DFT results

compound & symmetry & system & functional & calculated band gap [eV] \\
\hline
Na2YIO6 & P21/c & - & HSE06 hybrid DFT & 4.77 \\
tetragonal Nb$_{5}$SbSe$_{3}$ & P4$_{2}$/m & non-spin-polarized & r2SCAN+rVV10 & 0.00 \\